Computed values

formula & space group & system & functional & remark & result \\
\hline
V$_2$N & P$\bar{3}$1m & vacancy-assisted Ga migration, replacing vanadium, with a vanadium-site vacancy as its partner & DFT (r2SCAN) & this method missed its lab check & E$_a$ for diffusion at constant c$_v$ 2.38 eV \\
HfZrO4 & Pc & Y on Zr's site next to a vacancy of O, polar orthorhombic phase, Hf and Zr in alternate (001) planes, charge 0, spin 1/2, on the O site with 1 Hf and 2 Zr at a mean 2.11 Å, about C1 symmetry, nucleus: Hf with 7 O at 2.04 to 2.27 Å, 3.52 Å from the atom with the most spin & PBEsol on HSE06 geometries & the isotropic part lacks core polarization & ¹⁷⁷Hf isotropic hyperfine parameter a$_{iso}$ 21.1 MHz; dipolar ¹⁷⁷Hf hyperfine coupling constant T (A∥ = a$_{iso}$ + 2T) 0.63 MHz \\
amorphous mixed oxide of indium, gallium and zinc in the atomic proportions 3:1:1 & - & H atom (neighbours Zn at 1.66 Å (which has 4 O), In at 2.15 Å (5 O), In at 2.36 Å (5 O); nearest O at 2.42 and 2.47 Å) at an O vacancy with one H 2.9 Å away (charge 0; as H on metal; the missing O was bonded to 2 In, 1 Ga and 1 Zn; the metals nearest to the vacant site are Ga at 1.6 Å, In at 2.2 Å, In at 2.3 Å, Zn at 2.4 Å and Ga at 3.2 Å) & LAK on r²SCAN geometries & not checked against measurements; a learned potential made the glass; the structure isn't a minimum in HSE06; it may ionize in a larger cell; this form is never the stable one in HSE06 & ¹H a$_{iso}$ 47 MHz; smallest-magnitude principal value of the ¹H hyperfine tensor 45.4 MHz; ¹H hyperfine coupling tensor principal component (intermediate in magnitude) 45.7 MHz; ¹H A-tensor principal value (largest by absolute value) 49.9 MHz \\
reaction HfCpCl3* + Si* → HfCpCl2* + SiCl* on Si-terminated HfSi(210) (axes b < c < a) & - & - & optB88-vdW//rev-vdW-DF2 & the same calculation in rev-vdW-DF2 missed its lab check; no saddle, and the path may rise further & energy of the highest point on the proposed path relative to the reactants adsorbed separately 0.78 eV \\
ZrSiO$_4$ & I4$_1$/amd & (N$_\text{O}$–V$_\text{O}$) defect complex, charge 0, spin 1/2, about Cs symmetry, nucleus: O with 1 Si at 1.63 Å and 2 Zr at 2.16 to 2.24 Å, 3.54 Å from the atom with the most spin, mean of 2 alike & hybrid DFT (HSE06) & this charge is never the stable one & site-projected net spin of p character (PAW sphere) 0.010 electrons \\
an extra Rh atom in amorphous HfAl2O5 & - & charge +1, mean over cells & r²SCAN+rVV10 on r²SCAN geometries & not checked against measurements; a learned potential made the glass; may be too low, as a lower state was found; a lower path may be missing & E$_m$ for migration 10 Å away from the lowest-energy site 2.67 eV \\
C14 YOs$_2$ & P6$_3$/mmc & - & hybrid DFT (HSE06) & not checked against measurements; the lattice has imaginary phonons at 295 K in one or more functionals; this method has a lower state, which isn't used & resistivity–mean free path product for transport along a, constant-λ approximation 14.1 ×10⁻¹⁶ Ω m²; c-axis ρ₀λ figure of merit in the constant-mean-free-path approximation 9.50 ×10⁻¹⁶ Ω m²; ρλ averaged over directions at constant λ 12.2 ×10⁻¹⁶ Ω m² \\
RuCp2 adsorbed on β-Si3N4(10-10) with 4.5 NH2 and 4.5 NH per nm² & - & coverage 0.76 per nm², intact & HSE06-D3//r²SCAN+rVV10 & not checked against measurements & adsorbate binding energy E$_b$ (more negative = stronger binding) -0.97 eV \\